First-principles data

formula; symmetry; system; theory; remark; result
cubic BAs; -; (V_As + H_i) complex; DFT-HSE06; v_As–H_i can rearrange into a lower defect; total spin moment for q = +1 1 Bohr magnetons
diamond cubic Si; Fd-3m; vacancy of Si next to interstitial F; DFT-HSE06; another spin is within 0.1 eV; total spin moment for q = -1 2 Bohr magnetons
ferroelectric orthorhombic HfO2; -; (Al_Hf + Sc_Hf) complex; DFT-HSE06; -; total spin moment for q = -2 0 Bohr magnetons
β-Ga2O3; C2/m; (Cl_O + Mg_Ga) complex; DFT-HSE06; -; "total spin moment for q = +1 1 Bohr magnetons; total spin moment for q = 0 0 Bohr magnetons"
alpha-quartz SiO2; P3_221; (Hf_Si + Mg_Si) complex; DFT-HSE06; -; "total spin moment for q = -1 1 Bohr magnetons; total spin moment for q = -2 0 Bohr magnetons"
α-quartz GeO2; P3_121; (F_O + V_Ge) complex; DFT-HSE06; "a lower state of F_O–v_Ge(+2) may be missing; F_O–v_Ge can rearrange into a lower defect"; total spin moment for q = +2 1 Bohr magnetons
HfZrO4; Pc; F on O's site next to W on Hf's site, an ordered alloy; DFT-HSE06; -; "total spin moment for q = +3 0 Bohr magnetons; total spin moment for q = +2 1 Bohr magnetons; total spin moment for q = +1 2 Bohr magnetons; total spin moment for q = 0 3 Bohr magnetons; total spin moment for q = -1 2 Bohr magnetons"
corundum (Al2O3); -; (Hf_Al + Hf_Al) complex; DFT-HSE06; -; "total spin moment for q = +2 0 Bohr magnetons; total spin moment for q = +1 1 Bohr magnetons; total spin moment for q = -1 1 Bohr magnetons; total spin moment for q = -2 0 Bohr magnetons"
rhombohedral LaAlO3; R-3c; (Ca_La + Hf_Al) complex; DFT-HSE06; -; "total spin moment for q = +1 1 Bohr magnetons; total spin moment for q = 0 0 Bohr magnetons"
wurtzite GaN; P63mc; Mn on Ga's site next to Zn on Ga's site; DFT-HSE06; -; "total spin moment for q = +1 2 Bohr magnetons; total spin moment for q = 0 3 Bohr magnetons; total spin moment for q = -1 4 Bohr magnetons; total spin moment for q = -2 5 Bohr magnetons"
zircon-type ZrSiO4; -; P_Si defect; DFT-HSE06; some electrons of P_Si(-3) may be the host's own; total spin moment for q = -3 0 Bohr magnetons
α-SnO; P4/nmm; Y on Sn's site next to interstitial H; DFT-HSE06; -; total spin moment for q = 0 0 Bohr magnetons